| formula | space group | functional | atomic volume [A^3/atom] |
|---|---|---|---|
| MoW2Si6 | Fmmm | SevenNet-0 (machine-learned potential) | 13.7 |